Within DFT-HSE06, sodium at the silicon position in 4H-carborundum (substitutional 2a site bonded to 4 C, mean bond length at the site 1.88 Å, atoms exchanged with the pure elemental phases) (remark: not checked against measurements) is found to have a defect formation energy at mid-gap of 7.42 eV, an energetically most favorable charge state, Fermi level halfway between VBM and CBM of -1 e, a formation energy at the VBM for charge state +1 of 7.05 eV, a formation energy at the VBM for charge state 0 of 7.54 eV, a formation energy at the VBM for charge state -1 of 8.99 eV and a formation energy at the VBM for charge state -2 of 10.79 eV. A neutral In atom on Ga's site in clean GaN(000-1) with a 2×2 Ga-adatom reconstruction (1.05 nm² surface cell) was studied in RPBE//r2SCAN+rVV10 (remark: r2SCAN+rVV10 missed its lab check), where its segregation energy from the sixth atomic layer to an adatom's place (negative if favourable) equals -1.24 eV, its E(layer 2) − E(layer 6) equals -1.01 eV and its fourth-layer segregation energy, referenced to the sixth layer, negative if favourable equals -0.05 eV. Interstitial Cl in In3AlAs4 (P-43m) (an ordered alloy) was studied in DD-RSH-CAM (remark: a lower state may be missing; this method missed its lab check), where its highest stable charge q equals 1 e and its lowest stable defect charge state equals -1 e. Within binary-encounter-Bethe (BEB) theory on Hartree-Fock orbitals with an ωB97M-V threshold, gaseous MoH2Cl (name: chlorodihydridomolybdenum) (remark: not checked against measurements; Hartree-Fock's electronic state may differ from DFT's) is found to have an electron-impact ionisation rate coefficient for Maxwellian electrons at kT = 2 eV of 2.4e-16 m³/s, an electron-impact ionisation rate coefficient for Maxwellian electrons at kT = 3 eV of 2e-15 m³/s, an electron-impact ionisation rate coefficient for Maxwellian electrons at kT = 5 eV of 1.3e-14 m³/s and an electron-impact ionisation rate coefficient for Maxwellian electrons at kT = 10 eV of 6.8e-14 m³/s.